Simulation summary

crystal, symmetry, functional, computed energy gap [eV]
monoclinic BaSr4O5, C2/m, HSE, 4.41
BaSr2(AsO4)2, R-3m, r²SCAN, 4.98